First-principles data

We ran learned potential, on a structure that it relaxed and DFT didn't on the (112) surface of PtGa3 in Cmcm and found that its H adsorption energy from a machine-learned potential (structure relaxed with the same potential) is -0.10 eV, its O adsorption energy from a machine-learned potential (structure relaxed with the same potential) is -0.63 eV and its E_ads(H) − E_ads(O) (MLIP relaxation and energies) is 0.53 eV. We ran PET-MAD, on a structure that it relaxed and DFT didn't on Ni₂ZnGe (1 0 0) in P2₁ and found that its H adsorption energy from a machine-learned potential (structure relaxed with the same potential) is -0.35 eV, its E_ads(CH₃) from MLIP relaxation is 0.56 eV and its ΔE_H* − ΔE_CH₃* (ML potential, structure optimized with the same potential) is -0.91 eV. We ran PET-MAD, on a structure that it relaxed and DFT didn't on PaAu₂Al (1 1 0) in Fm3̄m and found that its H adsorption energy from a machine-learned potential (structure relaxed with the same potential) is -0.49 eV. When ThPt₃B (0 0 1) in P4mm is calculated with PET-MAD, on a structure that it relaxed and DFT didn't, the H adsorption energy from a machine-learned potential (structure relaxed with the same potential) is -0.61 eV, the E_ads(CH₃) from MLIP relaxation is -0.02 eV and the ΔE_H* − ΔE_CH₃* (ML potential, structure optimized with the same potential) is -0.59 eV. When Heusler Ni₂MnIn (1 1 0) is calculated with PET-MAD, on a structure that it relaxed and DFT didn't, the H adsorption energy from a machine-learned potential (structure relaxed with the same potential) is -0.86 eV, the E_ads(CH₃) from MLIP relaxation is 0.03 eV and the ΔE_H* − ΔE_CH₃* (ML potential, structure optimized with the same potential) is -0.89 eV. We ran learned potential, on a structure that it relaxed and DFT didn't on the (001) surface of HfSiAs in P4/nmm and found that its H adsorption energy from a machine-learned potential (structure relaxed with the same potential) is -0.32 eV, its E_ads(OH) from MLIP relaxation is 0.21 eV and its ΔE_H* − ΔE_OH* (ML potential, structure optimized with the same potential) is -0.53 eV. We ran learned potential, on a structure that it relaxed and DFT didn't on MnP-type RhAs (0 1 1) and found that its H adsorption energy from a machine-learned potential (structure relaxed with the same potential) is 0.17 eV, its E_ads(CH₃) from MLIP relaxation is 0.47 eV and its ΔE_H* − ΔE_CH₃* (ML potential, structure optimized with the same potential) is -0.30 eV. We ran PET-MAD, on a structure that it relaxed and DFT didn't on the (101) surface of ScNiGe in Pnma and found that its H adsorption energy from a machine-learned potential (structure relaxed with the same potential) is -0.97 eV, its C adsorption energy from a machine-learned potential (structure relaxed with the same potential) is 1.88 eV and its E_ads(CH₃) from MLIP relaxation is -0.24 eV. We ran PET-MAD, on a structure that it relaxed and DFT didn't on ZrRhSi (1 0 1) in Pnma and found that its H adsorption energy from a machine-learned potential (structure relaxed with the same potential) is -1.01 eV, its E_ads(CO) from MLIP relaxation is -2.37 eV and its ΔE_H* − ΔE_CO* (ML potential, structure optimized with the same potential) is 1.36 eV. We ran learned potential, on a structure that it relaxed and DFT didn't on Ru₂GaGe (1 1 0) in Fm3̄m and found that its H adsorption energy from a machine-learned potential (structure relaxed with the same potential) is -0.30 eV, its E_ads(CH₃) from MLIP relaxation is 0.76 eV and its ΔE_H* − ΔE_CH₃* (ML potential, structure optimized with the same potential) is -1.06 eV.